Q: What does PBEsol ΔSCF on r2SCAN+rVV10 geometries give for an F atom (bonded to B, and to Hf of the surface) of intact adsorbed BF3 on fluorinated monoclinic HfO2(-111), with 18.3 F per nm² (coverage 0.76 per nm²) (remark: not checked against measurements; the surface is metastable, as it has a lower form; a bond of the surface opens)?
A: The ΔBE(F 1s) vs. F bonded to B in BF3(g) is -1.55 eV.